First-principles data

With DFT (LDA), we obtain for Pt5Au in P4/mmm an electronic density of states near the Fermi level (within about 0.4 eV) of 1.321 states/eV per atom. With PBEsol+D3(BJ), we obtain for a neutral Br vacancy in Ga<sub>2</sub>Te<sub>2</sub>BrI in Cm, no. 8 (36-atom simulation cell) a net spin magnetisation per cell of 1 Bohr magnetons and a largest atomic spin magnetic moment of 0.436 Bohr magnetons.